Simulation summary

r²SCAN, with faces that a learned potential relaxed and DFT didn't run on beta-Gd2B4O9 finished: E_form of a 5 nm particle from MLFF-relaxed slabs not re-relaxed in DFT = -2.986 eV per atom
r²SCAN+U+rVV10, with faces that a learned potential relaxed and DFT didn't run on alpha-CuV2O6 finished: E_form of a 5 nm particle from MLFF-relaxed slabs not re-relaxed in DFT = -1.915 eV per atom
r²SCAN, with faces that a learned potential relaxed and DFT didn't run on ZrNi3Si2 (C2/m) finished: E_form of a 5 nm particle from MLFF-relaxed slabs not re-relaxed in DFT = -0.525 eV per atom
r²SCAN+rVV10, with faces that a learned potential relaxed and DFT didn't run on Sc9Te2 (Cmc2_1) finished: E_form of a 5 nm particle from MLFF-relaxed slabs not re-relaxed in DFT = -0.281 eV per atom
r²SCAN, with faces that a learned potential relaxed and DFT didn't run on MgFeGaO4 (Imma) finished: E_form of a 5 nm particle from MLFF-relaxed slabs not re-relaxed in DFT = -2.043 eV per atom
r²SCAN, with faces that a learned potential relaxed and DFT didn't run on Ca2Ni3O8 (C2/m), face: (1 0 0) finished: E_form of a 5 nm particle from MLFF-relaxed slabs not re-relaxed in DFT = -1.584 eV per atom
r²SCAN, with faces that a learned potential relaxed and DFT didn't run on monazite LaPO4 finished: E_form of a 5 nm particle from MLFF-relaxed slabs not re-relaxed in DFT = -3.200 eV per atom
r²SCAN, with faces that a learned potential relaxed and DFT didn't run on Li3IrO4 (Cmmm) finished: E_form of a 5 nm particle from MLFF-relaxed slabs not re-relaxed in DFT = -1.564 eV per atom
r²SCAN+rVV10, with faces that a learned potential relaxed and DFT didn't run on Sr2MnAs2 (Cmc2_1), face: (0 1 0) finished: E_form of a 5 nm particle from MLFF-relaxed slabs not re-relaxed in DFT = -0.972 eV per atom
r²SCAN, with faces that a learned potential relaxed and DFT didn't run on filled skutterudite BaRu4Sb12 finished: E_form of a 5 nm particle from MLFF-relaxed slabs not re-relaxed in DFT = -0.163 eV per atom
r²SCAN, with faces that a learned potential relaxed and DFT didn't run on RbNaZnP2O7 (P2_1/c) finished: E_form of a 5 nm particle from MLFF-relaxed slabs not re-relaxed in DFT = -2.296 eV per atom
r²SCAN, with faces that a learned potential relaxed and DFT didn't run on Ti3Cu4 (I4/mmm), face: (1 0 7) finished: E_form of a 5 nm particle from MLFF-relaxed slabs not re-relaxed in DFT = 0.107 eV per atom
r²SCAN, with faces that a learned potential relaxed and DFT didn't run on Sr3Fe2O7 (I4/mmm) finished: E_form of a 5 nm particle from MLFF-relaxed slabs not re-relaxed in DFT = -2.327 eV per atom
r²SCAN, with faces that a learned potential relaxed and DFT didn't run on Li4CoH5 (I4/m), face: (0 0 1) finished: E_form of a 5 nm particle from MLFF-relaxed slabs not re-relaxed in DFT = -0.347 eV per atom
r²SCAN, with faces that a learned potential relaxed and DFT didn't run on Hf2InC MAX phase (P63/mmc) finished: E_form of a 5 nm particle from MLFF-relaxed slabs not re-relaxed in DFT = -0.510 eV per atom
r²SCAN+rVV10, with faces that a learned potential relaxed and DFT didn't run on Ga2Te3 (Cc) finished: E_form of a 5 nm particle from MLFF-relaxed slabs not re-relaxed in DFT = -0.254 eV per atom